## Me-amd adsorbed on Ru(10-15) precovered with 17.7 Si per nm², 1.35 nm² cell, Me-amd: N,N'-dimethylacetamidinate
rev-vdW-DF2 results
remark: the surface itself rearranges; the layer rearranges into a lower form than its reference; the layer is metastable
net Bader charge on the adsorbate: -0.84 e
work function change on adsorption: -1.11 eV
highest harmonic wavenumber of the adsorbate: 3073 cm-1